Simulation summary

crystal  space group  case  theory  WF [eV]
V₂BeP  #11  (101̄) surface plane  DFT (r2SCAN)  4.5
Sc₃RuC₄  #71  (001) surface plane  DFT (r2SCAN)  2.2
ZrNbFe₄Sn₂  #123  (103) surface plane  r2SCAN+rVV10  4.0
Zn₂SnSb₂  #12  (601) surface plane  r2SCAN+rVV10  4.8
Nb₄CrC₄  #87  (100) surface plane, spin polarization neglected  DFT (PBEsol)  3.7
NiPd₂Ag  #123  (101) surface plane  DFT (r2SCAN)  4.6
Nb₂V₄InSn  #59  (011) surface plane  DFT (r2SCAN)  4.4
Ru3B  R-3c  (10-14) surface  DFT (r2SCAN)  4.8